DFT results

Crystal, Space group, Case, Functional, Remark, Result, experiment
Ta₂NbSi₆, "C222, orthorhombic", P = 2.5 GPa, DFT-PBE, -, unit-cell edge length a 4.783 angstrom; unit cell dimension b 8.289 angstrom; c-axis lattice parameter 6.576 angstrom; crystal density 7.940 g/cm^3; mean nearest-neighbour distance 2.573 angstrom; smallest first-neighbour distance of tantalum 2.608 angstrom, -
Zr₃V₂HgPb₃, "P6₃/mcm, hexagonal", -, DFT-PBE, -, highest spin moment of any atom 0.770 μ_B, -
InBiTe, "P3m1, trigonal", -, DFT-PBE, doubtful: it includes the strain energy of another functional's geometry, enthalpy of formation -0.07 eV/atom, -
TiTaNbMo₃, "Cmm2, orthorhombic", applied [001]–[010] shear of +0.75%, DFT (r2SCAN), -, density of states within about 0.2 eV of the Fermi energy 0.920 states/eV per atom; strain energy per atom 0.239 meV atom⁻¹; tangential stress 0.623 GPa, -
Ga₄Al₂P₅As, "Cm, monoclinic", -, RPBE, -, electron band mass 0.14 m_0, -
stannic sulfide, "I4/m, tetragonal", -, SCAN, doubtful: it includes the strain energy of another functional's geometry, enthalpy of formation -0.38 eV/atom, "SnS2 (berndtite, P-3m1): formation enthalpy -40 kcal/mol"
PdAu₃Ag, "P3m1, trigonal", -, optB88-vdW, -, calculated band gap 0.00 eV, -
Mn2IrCu, Pmmm, -2.4% uniaxial strain along [100], DFT-PBE, -, atomic volume 12.9 Å³ per atom, -
MgCdSeTe, "Pmm2, orthorhombic", -, DFT (r2SCAN), -, enthalpy of formation -0.94 eV/atom, -
PtCu₃, "C2/m, monoclinic", (100) in-plane biaxial strain of -2.25%, DFT-PBEsol, -, density of states within about 0.2 eV of the Fermi energy 0.386 states/eV per atom; ⟨vF⟩ 6.401 10⁵ m/s; strain energy per atom 15.56 meV atom⁻¹; average in-plane stress (σxx + σyy)/2 (tensile > 0) -9.105 GPa, -
PbTi2HfO6, P4/mmm, -, SevenNet-0 (machine-learned potential), -, atomic volume 11.9 Å³ per atom, -
Bi₂ScAlO₆, "P4/mmm, tetragonal", -, MACE-MPA-0 (machine-learned potential), -, atomic volume 12.4 Å³ per atom, -
MgCoTi₂O₆, "R3, rhombohedral", -, DFT-PBE, doubtful, electron band mass 5.96 m_0, -
cesium hexachlorotellurate(IV), "Fm3̄m, cubic", fixed Rb₂TeCl₆ cell, DFT (LDA), -, lowest zone-centre optic mode frequency (negative when imaginary) 62.02 cm⁻¹, -
Cu₃In₂AlO₆, "C2/m, monoclinic", -, DFT-PBEsol, -, enthalpy of formation -1.42 eV/atom, -
GdCo₂SnGe, "I4mm, tetragonal", -, PET-OMat-S (machine-learned potential), -, bulk modulus B 97 GPa, -